Computed values

DFT-LDA run on CoPt2Ni in P3m1, biaxially strained by +3% in the (0001) plane finished: N(E) within ~0.2 eV of E_F = 1.196 states/eV per atom, ⟨v_F⟩ = 2.955 10⁵ m/s, spin polarization near the Fermi level = -62.31 %, maximum site-projected spin moment = 1.922 μ_B
RPBE run on NbTi in Pm-3m finished: N(E) within ~0.2 eV of E_F = 1.917 states/eV per atom, ⟨v_F⟩ = 3.961 10⁵ m/s
vdW-DF-cx run on ScSbSeTe2 in R3m, biaxially strained by -3% in the (0001) plane (remark: doubtful) finished: N(E) within ~0.2 eV of E_F = 0.040 states/eV per atom
r2SCAN meta-GGA run on HfSnS4 in Cmmm, biaxially strained by -1.6% in the (001) plane finished: N(E) within ~0.2 eV of E_F = 0.044 states/eV per atom, E_strain = 5.001 meV/atom, avg. in-plane stress (+ = tension) = -2.150 GPa
rev-vdW-DF2 run on Pt3PdGe2Si2 in Pm, +1.6% uniaxial strain along [100] finished: N(E) within ~0.2 eV of E_F = 0.255 states/eV per atom
PW91 run on Sn2Si3CGe4 in R3m finished: N(E) within ~0.2 eV of E_F = 0.094 states/eV per atom
r2SCAN meta-GGA run on NbWSe4, freestanding sheet finished: N(E) within ~0.2 eV of E_F = 0.514 states/eV per atom
DFT (PBEsol) run on VNbCSi in R3m finished: N(E) within ~0.2 eV of E_F = 0.896 states/eV per atom, ⟨v_F⟩ = 3.495 10⁵ m/s